Calculated properties

compound & method & remark & neutral formation energy with elemental references N$_{2}$ gas and α-sulfur [eV] \\
\hline
N on S's site beside N on S's site in the same plane in free-standing monolayer 2H-WS2 & HSE06 & not checked against measurements & 3.91 \\